## InKS2 (R3m, rhombohedral)
DFT-PBEsol results
static relative permittivity: 13

## TiLa2CaO6 (R3, rhombohedral)
DFT-r2SCAN results
remark: doubtful
theoretical VBM–CBM gap: 3.7 eV

## CdK4AsP (R3m, rhombohedral)
DFT (LDA) results
direction-averaged hole mass m_h (harmonic mean): 2.013 m_e
G_VRH: 9.01 GPa
VRH-averaged elastic modulus E: 23.44 GPa
highest Γ-point phonon frequency of the simulation cell: 348.0 cm⁻¹
mixing energy relative to K4CdAs2 and K4CdP2 in the R-3m structure: 0.903 meV atom⁻¹
isotropic Poisson ratio (VRH): 0.301

## TiVSiGe3 (C2, monoclinic)
PET-OMAD-S (machine-learned potential) results
heat of formation: -0.4 eV per atom

## AgYS2 (P2/m, monoclinic)
r2SCAN+D3(BJ) results
theoretical lowest direct band-gap energy E_dir: 2.400 eV

## GaZn2W (P4/mmm, tetragonal)
SCAN results
remark: doubtful: it includes the strain energy of another functional's geometry
heat of formation: 0.2 eV per atom

## In5P2As3 (Cm, monoclinic), at 6 GPa
DFT-r2SCAN results
softest optical mode frequency at q = 0 (negative if unstable): 44.32 cm⁻¹

## Cs2K2ZnP2 (R-3m)
rSCAN results
theoretical VBM–CBM gap: 1.1 eV